First-principles data

We ran r²SCAN+rVV10 on AuSeO3 (P-1) and found that its mean on site force constant (Au) is 331 N/m, its mean on site force constant (Se) is 485 N/m and its mean on site force constant (O) is 249 N/m.
We ran DFT (r2SCAN) on TiFeAs (P-62m) and found that its mean on site force constant (Ti) is 148 N/m, its mean on site force constant (Fe) is 149 N/m and its mean on site force constant (As) is 220 N/m.
When rubidium holmium sulfide (RbHoS$_2$) (R$\bar{3}$m) is calculated with r²SCAN+rVV10, the mean on site force constant (Rb) is 41 N/m, the mean on site force constant (Ho) is 137 N/m and the mean on site force constant (S) is 100 N/m.
When Lu(OH)$_2$Cl (Pnma) is calculated with r²SCAN+rVV10, the mean on site force constant (Lu) is 230 N/m, the mean on site force constant (O) is 392 N/m, the mean on site force constant (H) is 274 N/m and the mean on site force constant (Cl) is 70 N/m.
We ran DFT (r2SCAN) on MgPtTeO$_6$ (P$\bar{3}$1c) and found that its mean on site force constant (Mg) is 103 N/m, its mean on site force constant (Pt) is 766 N/m, its mean on site force constant (Te) is 704 N/m and its mean on site force constant (O) is 259 N/m.
We ran DFT (r2SCAN) on intermetallic La$_3$Ni$_4$Ga$_2$ (C2/m) and found that its mean on site force constant (La) is 66 N/m, its mean on site force constant (Ni) is 71 N/m and its mean on site force constant (Ga) is 108 N/m.
We ran DFT (r2SCAN) on SrGe$_4$O$_9$ (P321) and found that its mean on site force constant (Sr) is 64 N/m, its mean on site force constant (Ge) is 543 N/m and its mean on site force constant (O) is 288 N/m.
We ran DFT (r2SCAN) on Tb2Ni2Al (Immm) and found that its mean on site force constant (Tb) is 91 N/m, its mean on site force constant (Ni) is 69 N/m and its mean on site force constant (Al) is 108 N/m.
When copper germanium telluride (Imm2) is calculated with r²SCAN+rVV10, the mean on site force constant (Cu) is 78 N/m, the mean on site force constant (Ge) is 136 N/m and the mean on site force constant (Te) is 126 N/m.
We ran DFT (r2SCAN) on Ca2AlSbO6 (P21/c) and found that its mean on site force constant (Ca) is 134 N/m, its mean on site force constant (Al) is 262 N/m, its mean on site force constant (Sb) is 641 N/m and its mean on site force constant (O) is 221 N/m.
We ran r²SCAN+U on CaLaCrTiO$_6$ (Pc) and found that its mean on site force constant (Ca) is 104 N/m, its mean on site force constant (La) is 189 N/m, its mean on site force constant (Cr) is 362 N/m, its mean on site force constant (Ti) is 343 N/m and its mean on site force constant (O) is 188 N/m.
When manganese titanium sulfide (Mn$_2$TiS$_4$) (C2/m) is calculated with DFT (r2SCAN), the mean on site force constant (Mn) is 85 N/m, the mean on site force constant (Ti) is 116 N/m and the mean on site force constant (S) is 114 N/m.
We ran DFT (r2SCAN) on lithium scandium sulfide (LiScS$_2$) (R$\bar{3}$m) and found that its mean on site force constant (Li) is 21 N/m, its mean on site force constant (Sc) is 141 N/m and its mean on site force constant (S) is 113 N/m.
We ran r²SCAN+rVV10 on Ba$_2$ZnSi$_2$S$_7$ (C2/c) and found that its mean on site force constant (Ba) is 63 N/m, its mean on site force constant (Zn) is 120 N/m, its mean on site force constant (Si) is 309 N/m and its mean on site force constant (S) is 147 N/m.
We ran r²SCAN+rVV10 on FrLiPo (P4/nmm) and found that its mean on site force constant (Fr) is 26 N/m, its mean on site force constant (Li) is 25 N/m and its mean on site force constant (Po) is 46 N/m.
We ran DFT (r2SCAN) on ordered Ba$_{0.8}$Sr$_{0.2}$O (I4/m) and found that its mean on site force constant (Ba) is 89 N/m, its mean on site force constant (Sr) is 96 N/m and its mean on site force constant (O) is 59 N/m.